Simulation summary

With transition-state theory on optB88-vdW//r2SCAN+rVV10, we obtain for tris(dimethylamino)silane adsorbed on a-SiO2 slab with 4.1 surface OH per nm² (cell footprint 1.45 nm², gas pressure set to 10 Pa) (remark: not checked against measurements; one patch of a glass that a learned potential made; the slab has a lower form) a log10 θeq of the intact molecule at 250 °C, neglecting reactions of -2.1.